Calculated properties

## reaction Ir(CH2CHCHCH2)(Cp)* + H* → Ir(CH2CHCHCH2)* + CpH* on Ir(211)
rev-vdW-DF2 results
remark: the barrier may be far too high, as the path may not begin at the reactant's lowest pose; DFT didn't follow the whole path
Ir-C bond length in the transition state (breaking bond): 2.13 Å
C···H distance in the TS geometry (bond making): 3.59 Å
TS imaginary mode frequency with a frozen slab (absolute value): 91 cm-1
q_ads(TS), net Bader charge: -0.11 e
ZPE correction to the forward barrier: -0.03 eV